Ir in Fm-3m, solute Mo on the (111) surface, unreconstructed, with the B step (close-packed, with a triangular microfacet), on the vicinal (332) surface with terraces 12.5 Å wide, one Mo per 8.1 Å of step, with Mo in place of a step-edge Ir atom
functional: PBEsol
remark: converged only to about 0.04 eV
change in the work function from the clean surface's: 0.03 eV

Ru in P6_3/mmc, foreign Mn atom on the (0001) crystal face, non-reconstructed (01-19) vicinal with terraces of mean width 10.5 Å bounded alternately by A and B steps, Mn dopant on Ru sites in the edge row of the close-packed A step (square-faceted riser), line density 1 per 8.1 Å of step
functional: PBEsol
remark: converged only to about 0.04 eV
change in the work function from the clean surface's: -0.01 eV

Al in Fm-3m, foreign In atom on the (111) crystal face, In adsorbed against a close-packed step (type B, triangular microfacet), adatom spacing 8.5 Å along the step, unreconstructed vicinal (332) with 13.1 Å terraces
functional: PBEsol
remark: converged only to about 0.04 eV
change in the work function from the clean surface's: 0.02 eV

Pt in Fm-3m, solute Co on the (111) surface, unreconstructed, with the B step (close-packed, with a triangular microfacet), on the vicinal (332) surface with terraces 12.8 Å wide, one Co per 8.3 Å of step, with Co attached to the step as an adatom
functional: PBEsol
remark: converged only to about 0.04 eV
change in the work function from the clean surface's: -0.15 eV